Calculations on Au substituting for Pd in Na2PdC2 (P-3m1) (1 in 6) with GGA-PBEsol yield a cell length a of 4.464 angstrom, a unit-cell edge length c of 5.211 angstrom, a ⟨d⟩ from the doped site to its 2 NNs of 1.975 angstrom and a volumetric strain based on volume per atom of 0.262 %.